First-principles data

Task: estimate the r²SCAN result for PbFCl-type BaHCl.
Answer: average Bader charge of Ba 1.53 e, average Bader charge of H -0.70 e and average Bader charge of Cl -0.83 e

Task: estimate the r²SCAN result for Nb₄Ga₂CN (P3̄m1, no. 164).
Answer: average Bader charge of Nb 1.19 e, average Bader charge of Ga -0.61 e, average Bader charge of C -1.83 e and average Bader charge of N -1.71 e

Q: What does r²SCAN+rVV10 give for K₆MoBr₁₂ (R3̄, no. 148)?
A: The average Bader charge of K is 0.85 e, the average Bader charge of Mo is 1.84 e and the average Bader charge of Br is -0.58 e.

Task: estimate the r²SCAN result for Mg₃Ga₅ (Cmcm, no. 63).
Answer: average Bader charge of Mg 1.54 e and average Bader charge of Ga -0.92 e

Task: estimate the r²SCAN+U result for KNpSnBr₆ (P3̄1c, no. 163).
Answer: average Bader charge of K 0.87 e, average Bader charge of Np 1.99 e, average Bader charge of Sn 1.22 e and average Bader charge of Br -0.68 e

Task: estimate the r²SCAN result for ZnCrIrO6 (P42nm).
Answer: average Bader charge of Zn 1.46 e, average Bader charge of Cr 2.08 e, average Bader charge of Ir 2.25 e and average Bader charge of O -0.97 e

Q: What does r²SCAN+rVV10 give for La₄Sb₂AsP (P2/m, no. 10)?
A: The average Bader charge of La is 1.64 e, the average Bader charge of Sb is -1.56 e, the average Bader charge of As is -1.69 e and the average Bader charge of P is -1.75 e.

Q: What does r²SCAN give for NbMnNi (Imma, no. 74)?
A: The average Bader charge of Nb is 0.78 e, the average Bader charge of Mn is -0.01 e and the average Bader charge of Ni is -0.77 e.

Q: What does r²SCAN give for ScZrGe (P4/nmm, no. 129)?
A: The average Bader charge of Sc is 1.53 e, the average Bader charge of Zr is 0.54 e and the average Bader charge of Ge is -2.07 e.

Q: What does r²SCAN give for MoMnGaC (P63mc)?
A: The average Bader charge of Mo is 0.82 e, the average Bader charge of Mn is 0.83 e, the average Bader charge of Ga is -0.24 e and the average Bader charge of C is -1.42 e.

Q: What does r²SCAN+rVV10 give for C₁₂H₁₇NO₇ (C2, no. 5)?
A: The average Bader charge of C is 0.67 e, the average Bader charge of H is 0.08 e, the average Bader charge of O is -1.16 e and the average Bader charge of N is -1.29 e.

Task: estimate the r²SCAN result for Hf₂Nb₃Ge₄ (Pnma, no. 62).
Answer: average Bader charge of Hf 1.46 e, average Bader charge of Nb 0.79 e and average Bader charge of Ge -1.32 e

Q: What does r²SCAN give for Pd2AuF8 (C2/m)?
A: The average Bader charge of Pd is 1.57 e, the average Bader charge of Au is 1.38 e and the average Bader charge of F is -0.56 e.

Task: estimate the r²SCAN result for Mg2Pd2Al3 (C2/m).
Answer: average Bader charge of Mg 1.58 e, average Bader charge of Pd -3.21 e and average Bader charge of Al 1.09 e

Task: estimate the r²SCAN result for TiMn₃Ga₂C₂ (P3m1, no. 156).
Answer: average Bader charge of Ti 1.41 e, average Bader charge of Mn 0.84 e, average Bader charge of Ga -0.46 e and average Bader charge of C -1.51 e

Q: What does r²SCAN give for Mg4ZrNb3N8 (R-3m)?
A: The average Bader charge of Mg is 1.73 e, the average Bader charge of Zr is 2.22 e, the average Bader charge of Nb is 2.14 e and the average Bader charge of N is -1.95 e.

Q: What does r²SCAN give for CaLa₂PdPt₂Sn₃ (Amm2, no. 38)?
A: The average Bader charge of Ca is 1.39 e, the average Bader charge of La is 1.51 e, the average Bader charge of Pd is -0.98 e, the average Bader charge of Pt is -1.55 e and the average Bader charge of Sn is -0.11 e.

Q: What does r²SCAN give for Cu₂VO₅ (Pnnm, no. 58)?
A: The average Bader charge of Cu is 1.34 e, the average Bader charge of V is 2.25 e and the average Bader charge of O is -0.99 e.

Task: estimate the r²SCAN result for MnTa6C3S6 (C2/m).
Answer: average Bader charge of Mn 1.30 e, average Bader charge of Ta 1.88 e, average Bader charge of C -2.05 e and average Bader charge of S -1.07 e

Task: estimate the r²SCAN+rVV10 result for MgSe (P4₂/mnm, no. 136).
Answer: average Bader charge of Mg 1.65 e and average Bader charge of Se -1.65 e

Q: What does r²SCAN+rVV10 give for US₂I₂ (C2/m, no. 12)?
A: The average Bader charge of U is 2.00 e, the average Bader charge of S is -0.47 e and the average Bader charge of I is -0.52 e.

Q: What does r²SCAN give for LaGaSn (P3m1)?
A: The average Bader charge of La is 1.42 e, the average Bader charge of Ga is -0.58 e and the average Bader charge of Sn is -0.84 e.

Q: What does r²SCAN give for Cu₂WO₄ (P1̄, no. 2)?
A: The average Bader charge of Cu is 0.73 e, the average Bader charge of W is 3.02 e and the average Bader charge of O is -1.12 e.

Task: estimate the r²SCAN result for Zr3TiCu2 (P4/mmm).
Answer: average Bader charge of Zr 0.73 e, average Bader charge of Ti 0.28 e and average Bader charge of Cu -1.23 e